When trigonal LiPbBiCl₆ (P3̄1c) is calculated with r2SCAN+rVV10, the calculated lowest direct bandgap including spin-orbit interaction is 2.26 eV.
We ran r2SCAN+rVV10 on monoclinic BaTaSe₃ (P2₁/c) and found that its calculated lowest direct bandgap including spin-orbit interaction is 0.88 eV.
When TlMg2InCl6 (C2/c) is calculated with r2SCAN+rVV10, the calculated lowest direct bandgap including spin-orbit interaction is 3.30 eV.
We ran r2SCAN meta-GGA on TlNbTeO6 (Ima2) and found that its calculated lowest direct bandgap including spin-orbit interaction is 3.35 eV.
When orthorhombic BiAlGeO₅ (Pbam) is calculated with r2SCAN meta-GGA, the calculated lowest direct bandgap including spin-orbit interaction is 2.34 eV.
We ran r2SCAN+rVV10 on orthorhombic Li₄IBr₂Cl (Pmn2₁) and found that its calculated lowest direct bandgap including spin-orbit interaction is 5.15 eV.
We ran r2SCAN+rVV10 on monoclinic Ca₂ZnSbP (P2₁/m) and found that its calculated lowest direct bandgap including spin-orbit interaction is 0.97 eV.
When Rb2RaCd2O4 (C2/m) is calculated with r2SCAN meta-GGA, the calculated lowest direct bandgap including spin-orbit interaction is 1.68 eV.
When monoclinic Rb₂Sn₂SeS₂ (C2/m) is calculated with r2SCAN+rVV10, the calculated lowest direct bandgap including spin-orbit interaction is 0.78 eV.
When orthorhombic La₂AuInSe₅ (Cmc2₁) is calculated with r2SCAN+rVV10, the calculated lowest direct bandgap including spin-orbit interaction is 1.09 eV.
We ran r2SCAN meta-GGA on monoclinic Tl₃Cd₂SbO₆ (C2/m) and found that its calculated lowest direct bandgap including spin-orbit interaction is 1.27 eV.
We ran r2SCAN meta-GGA on trigonal AcBeGeH (P3m1) and found that its calculated lowest direct bandgap including spin-orbit interaction is 1.33 eV.
When orthorhombic RbTlTe (Pnma) is calculated with r2SCAN+rVV10, the calculated lowest direct bandgap including spin-orbit interaction is 1.41 eV.
When trigonal AgSbF₆ (P3̄1c) is calculated with r2SCAN meta-GGA, the calculated lowest direct bandgap including spin-orbit interaction is 2.23 eV.
When RbKTl2I8 (I-4) is calculated with r2SCAN+rVV10, the calculated lowest direct bandgap including spin-orbit interaction is 1.23 eV.
When BaPtO3 (P63cm) is calculated with r2SCAN meta-GGA, the calculated lowest direct bandgap including spin-orbit interaction is 2.22 eV.
We ran r2SCAN meta-GGA on monoclinic Rb₂Y₂PtO₆ (C2/m) and found that its calculated lowest direct bandgap including spin-orbit interaction is 2.56 eV.
When trigonal Ba₃Bi₂WO₉ (P3̄c1) is calculated with r2SCAN meta-GGA, the calculated lowest direct bandgap including spin-orbit interaction is 1.41 eV.
We ran r2SCAN+rVV10 on orthorhombic HgH₂SCl₂ (Cmc2₁) and found that its calculated lowest direct bandgap including spin-orbit interaction is 2.94 eV.
We ran r2SCAN meta-GGA on monoclinic TlPdInF₆ (C2) and found that its calculated lowest direct bandgap including spin-orbit interaction is 1.59 eV.
When orthorhombic RbPo (Pbam) is calculated with r2SCAN+rVV10, the calculated lowest direct bandgap including spin-orbit interaction is 0.64 eV.
We ran r2SCAN+rVV10 on rhombohedral Pb₃MgBr₈ (R3̄m) and found that its calculated lowest direct bandgap including spin-orbit interaction is 2.71 eV.
We ran r2SCAN meta-GGA on monoclinic Na₂Ca₃PbO₆ (C2/m) and found that its calculated lowest direct bandgap including spin-orbit interaction is 2.26 eV.
When BiSnSbO6 (P312) is calculated with r2SCAN meta-GGA, the calculated lowest direct bandgap including spin-orbit interaction is 2.59 eV.
When orthorhombic BaAu₂SnTe₄ (I222) is calculated with r2SCAN+rVV10, the calculated lowest direct bandgap including spin-orbit interaction is 0.09 eV.
When triclinic K₄SnSiS₆ (P1) is calculated with r2SCAN+rVV10, the calculated lowest direct bandgap including spin-orbit interaction is 2.90 eV.
When monoclinic KTlGeO₄ (P2₁/m) is calculated with r2SCAN meta-GGA, the calculated lowest direct bandgap including spin-orbit interaction is 1.64 eV.
We ran r2SCAN+rVV10 on K2ZrI4Cl2 (C2/m) and found that its calculated lowest direct bandgap including spin-orbit interaction is 1.96 eV.
We ran r2SCAN meta-GGA on orthorhombic LuAc₂SbO₇ (Imma) and found that its calculated lowest direct bandgap including spin-orbit interaction is 2.79 eV.
We ran r2SCAN+rVV10 on trigonal CaHfBr₆ (P3̄1m) and found that its calculated lowest direct bandgap including spin-orbit interaction is 2.96 eV.
When monoclinic Bi₂Mo₃O₁₀(TeO₃)₂ (C2/c) is calculated with r2SCAN meta-GGA, the calculated lowest direct bandgap including spin-orbit interaction is 2.79 eV.
When Rb2Cu2ThS4 (C2/m) is calculated with r2SCAN meta-GGA, the calculated lowest direct bandgap including spin-orbit interaction is 1.30 eV.